Calculated properties

Task: estimate the DFT-HSE06 result for ScAu2Sb (I4/mmm, No. 139).
Answer: theoretical band gap 0.00 eV

Task: estimate the rVV10 result for Ge2Bi2Se5 (R3m).
Answer: volume 28.0 Å³/atom

Q: What does DFT-HSE06 give for Ta2O5 (Pmmn) (-3% biaxial strain in the (001) plane, other dimensions held)?
A: The theoretical band gap is 4.15 eV.
Measurements on unstrained Ta2O5 (phase not stated) find a band gap of 4.2 eV (300 K).

Task: estimate the rVV10 result for PbFe2I6 (C2/m, No. 12) (remark: without LO-TO splitting).
Answer: highest zone-center phonon 151 cm-1

Q: What does SCAN+rVV10 give for CdP2O6 (P-31m, No. 162) (remark: doubtful)?
A: The hole mass (harmonic mean over directions) is 1.229 m_e.

Task: estimate the DFT-r2SCAN result for BaCa2SrTaNbO9 (P3m1, No. 156).
Answer: mean electronic relative permittivity 3.638, long-wavelength refractive index (mean over directions) 1.907 and birefringence (extraordinary less ordinary index) -0.162

Q: What does DFT-PBEsol give for Ta2W3Nb2 (R-3m, No. 166)?
A: The resistivity at 300 K is 8.1 μΩ cm.

Task: estimate the HISS result for NbW2S4Te2 (Cm, No. 8).
Answer: density of states within about 0.2 eV of the Fermi level 0.246 states/eV per atom